When the rupture of the Si–N linkage of Si(NH₂)F₂–N(SiH₃)₂ (a molecular model of silicon nitride) on reaction with the F⁻ ion in water (3 further explicit waters, etchant at 1 mol/L, a second alternative to the lowest path found, associative path) is calculated with PBE0-D3(BJ)/SMD//B3LYP-D4 (remark: this method missed its lab check; ωB97M-V's Si-N barriers are far below those from measured etch rates), the activation free energy at 25 °C (largest rise from the reactants or any earlier minimum) is 66.7 kJ mol⁻¹. We ran ωB97M-V//r2SCAN+rVV10 on MeOH adsorbed on AlN(10-10), with one F on each top Al and one H on each top N (coverage 1.08 per nm², intact) (remark: not checked against measurements) and found that its E_slab+ads − E_slab − E_ads,free is -0.78 eV. We ran hybrid DFT (HSE06) on the N–vacancy pair in diamond-cubic Ge [#227] (in its lowest form at each charge) and found that its ΔE^f (q = 0, hydrostatic, ΔV/V_0 = -1.5%) is -245 meV, its ΔE^f (q = 0, hydrostatic, ΔV/V_0 = +1.5%) is 217 meV, its formation energy shift for q = 0 under -2% in-plane biaxial strain on (001), energetically preferred orientation is -638 meV, its formation energy shift for q = 0 under +2% in-plane biaxial strain on (001), energetically preferred orientation is 256 meV, its change in defect formation energy at -1% strain under uniaxial stress along [110] for charge state 0, most favorable orientation is -267 meV and its change in defect formation energy at +1% strain under uniaxial stress along [110] for charge state 0, most favorable orientation is 0 meV. When an O vacancy adjacent to a Sr atom occupying a Hf lattice site in ordered Hf₀.₅Zr₀.₅O₂ [#7] (polar orthorhombic phase, Hf and Zr in alternate (001) planes, charge -1, spin 1/2, on the O site with 2 Hf and 1 Zr at a mean 2.11 Å, about C1 symmetry, nucleus: Zr with 7 O at 2.04 to 2.27 Å, 3.53 Å from the atom with the most spin) is calculated with DD-PBE0 on HSE06 geometries, the ⁹¹Zr quadrupole coupling constant C_Q is 21.7 MHz and the Voronoi spin population of the atom is 0.008 electrons. When a H interstitial adjacent to a La atom occupying a Hf lattice site in monoclinic HfO₂ (charge +1, C1 symmetry, atom: the defect's H, with 1 O, 1 Hf and 1 La as neighbours) is calculated with DFT (r2SCAN), the Einstein frequency along the stiffest axis (all other atoms fixed) is 3401 cm⁻¹, the single-atom vibrational frequency along the axis of intermediate stiffness with all other atoms frozen is 836 cm⁻¹ and the Einstein wavenumber along the softest principal axis (all other atoms fixed) is 705 cm⁻¹. We ran r2SCAN+rVV10 on Si- and Ce-codoped o-Hf₀.₅Zr₀.₅O₂ (Pca2₁), Si at 6.25% and Ce at 6.25% of the cation sublattice (stress-free, one quasi-random Hf14Zr14Si2Ce2O64 cell, single domain, axis 1 the long one and 3 along the polarization as counted from fluorite) (remark: not checked against measurements) and found that its 33 component of the piezoelectric stress tensor e is -2.20 C m⁻², its 31 component of the piezoelectric stress tensor e is -1.69 C m⁻², its 32 component of the piezoelectric stress tensor e is -2.16 C m⁻², its 15 component of the piezoelectric stress tensor e is -0.22 C m⁻² and its 24 component of the piezoelectric stress tensor e is 0.80 C m⁻². When the surface reaction H₂O₂(ads) → 2 OH(ads) on Mo(110) with 2.3 preadsorbed acetylacetonate ligands per nm² (1.75 nm² cell, acac: acetylacetonate) is calculated with RPBE//rev-vdW-DF2 (remark: the layer rearranges into a lower form than its reference; the layer has a lower arrangement that the search missed; no saddle, as the path falls straight to the products; a reactant or product has no intact minimum), the maximum of the proposed path's energy profile (separately adsorbed products set to zero) is 4.62 eV. When V_O defect in the interface region of a-Hf₀.₅Zr₀.₅O₂ on a-SiO₂ (1.2 Å into the amorphous Hf0.5Zr0.5O2 from interface 1, total charge 0, reaction: the O vacancy + H2 → 2 H on its cations) is calculated with HISS (remark: one path at one site in one model; may include a change elsewhere in the stack; not checked against measurements), the energy at the top of the minimum-energy path relative to the unreacted neutral site and isolated H₂ is 0.79 eV and the ΔE_FS vs. neutral site + H₂(g) is -1.38 eV.